NaScP₂S₆ (Fdd2) | a calculation of effective masses (r²SCAN on HSE06's structure, without spin-orbit coupling) | holes' distance to the next band at their edge: 0.20 eV
MnCo₅ (Cmmm), (131) surface | r2SCAN | adsorption energy of H2O by r2SCAN: -0.65 eV
carlfriesite (CaTe₃O₈) | HSE06 | computed least direct gap: 3.95 eV | computed band gap with spin-orbit coupling: 3.86 eV | density: 5.59 g/cm³ | energy above competing phases: -9 meV/atom [experimental value: density = 5.699 g/cm³ (carlfriesite, calculated from cell, X-ray)]
BaBeSiO4 (Cm) | HSE06 | computed least direct gap: 6.38 eV | computed band gap with spin-orbit coupling: 6.32 eV
Na2O (Fm-3m) | r2SCAN | density: 2.48 g/cm³ | cohesive energy: 3.02 eV/atom [experimental value: density = 2.36 g/cm³, cohesive energy = 210 kcal/mol, or 3.04 eV per atom (298 K)]
Y₃SbO₆ (R3̄) | HSE06 | computed least direct gap: 3.13 eV | computed band gap with spin-orbit coupling: 3.05 eV
La2SiAs (Cmcm), (010) surface | r2SCAN | adsorption energy of whole H2 in r2SCAN: -0.14 eV
BiAsTe₃ (P2₁/m) | r²SCAN+rVV10, without spin-orbit coupling, averaged at 300 K, over all directions | mean hole mass: 0.54 mₑ